First-principles data

Formula; Symmetry; Case; Functional; Remark; Result
ZnIn6SnN8; P-42m; -; DFT-r2SCAN; -; "ρ 6.762 g cm⁻³; mean NN distance 2.098 Å; unit-cell parameter a 4.958 Å; c 9.839 Å; mean bond length between the In site and its 4 nearest neighbours 2.164 Å"
CuLa2Ca; #123; -; DFT-PBEsol; -; formation energy per atom 0.00 eV per atom
Pb2CdSnSe4; P2/m; -; DFT-HSE06; -; V/N 27.2 Å^3/atom
Ga2AlInAs3Sb; Cm; -1% biaxial strain in the (100) plane; DFT-r2SCAN; without LO-TO splitting; maximum zone-center phonon frequency (no LO-TO splitting) 365 cm-1